r²SCAN+U predicts that Ni5O8 [R-3m] has a shear elastic modulus of 75 GPa and an E of 189 GPa.
r2SCAN meta-GGA gives Al3Zn5Cu2Ni8Ta2 [R3m] a shear elastic modulus of 47.6 GPa and an E of 131 GPa.
r²SCAN+rVV10 predicts that In2CaAs2 [R-3m] has a shear elastic modulus of 34 GPa and an E of 85 GPa.
r2SCAN meta-GGA gives Mn4Ni9Al3B2 [R-3m] a shear elastic modulus of 71 GPa and an E of 187 GPa.
r2SCAN meta-GGA gives Fe4MnNb2Zr [R3m] a shear elastic modulus of 82 GPa and an E of 207 GPa.
r2SCAN meta-GGA gives Ta2NiH3 [Pna21] a shear elastic modulus of 89 GPa and an E of 235 GPa.
r2SCAN meta-GGA predicts that inverse perovskite SnCa3O has a shear elastic modulus of 52 GPa and an E of 121 GPa.
r2SCAN meta-GGA predicts that Mo4NbZr3N8 [Pm] has a shear elastic modulus of 168.7 GPa and an E of 427 GPa.
r2SCAN meta-GGA predicts that Ti2ScN2 [Immm] has a shear elastic modulus of 133 GPa and an E of 321 GPa.
r²SCAN+U gives MnCu3O4 [Cc] a shear elastic modulus of 41 GPa and an E of 113 GPa.
r2SCAN meta-GGA predicts that CuCsGeS4 [P42/mnm] has a shear elastic modulus of 5 GPa and an E of 12 GPa.
r2SCAN meta-GGA predicts that ZnAlMoS4 [Imm2] has a shear elastic modulus of 47 GPa and an E of 120 GPa.
r2SCAN meta-GGA gives TaW7Si16 [I4/mmm] a shear elastic modulus of 190.6 GPa and an E of 448 GPa.
r2SCAN meta-GGA gives Cr3CoTe6 [P-31m] a shear elastic modulus of 27 GPa and an E of 67 GPa.
r²SCAN+U gives FeCu3O6 [Ibca] a shear elastic modulus of 64 GPa and an E of 170 GPa.
r2SCAN meta-GGA gives Ba4PbC3 [C2/m] a shear elastic modulus of 12 GPa and an E of 32 GPa.
r2SCAN meta-GGA gives GaMn2LuGe [I4mm] a shear elastic modulus of 49 GPa and an E of 123 GPa.
DFT (PBEsol) gives TaHf7Mg3Na3N14 [R3] a shear elastic modulus of 141 GPa and an E of 339 GPa.
r²SCAN+U predicts that Bi2CoMnO6 [R3] has a shear elastic modulus of 51 GPa and an E of 134 GPa.
DFT (PBEsol) predicts that Ti9ScTe12 [C2/m] has a shear elastic modulus of 40 GPa and an E of 100 GPa.
r²SCAN+U+rVV10 gives Zn9CuO10 [P1] a shear elastic modulus of 38 GPa.
r²SCAN+U gives Li2FeVP4O14 [P1] a shear elastic modulus of 48 GPa and an E of 117 GPa.
r2SCAN meta-GGA predicts that VCu12As3S16 [R3c] has a shear elastic modulus of 35 GPa and an E of 91 GPa.
r2SCAN meta-GGA predicts that Ru3MnSi4 [R3] has a shear elastic modulus of 97 GPa and an E of 251 GPa.